Simulation summary

Sn on a lattice site paired with Mg on a lattice site in diamond (carbon) (charge 0, atom: Sn with 6 C at 1.97 to 2.32 Å and 1 Mg at 2.26 Å, part of the defect) was studied in HSE06 ΔSCF on r2SCAN geometries (remark: such values missed their lab check, which had only other elements; one k-point can split like atoms by about 0.3 eV), where its core-level Sn 3d binding-energy shift (relative to Sn on C's site at charge 0) equals -0.06 eV.
Sn on In's site next to a vacancy of Ga in CuAu-I ordered InGaAs2 (P-4m2) (In and Ga in alternate (001) planes (the real alloy is mostly random), charge -2, atom: Sn with 4 As at 2.59 to 2.65 Å, part of the defect) was studied in PBEsol ΔSCF on r2SCAN geometries (remark: such values missed their lab check, which had only other elements; one k-point can split like atoms by about 0.3 eV), where its core-level Sn 3d binding-energy shift (relative to Sn on In's site at charge +1) equals -0.71 eV.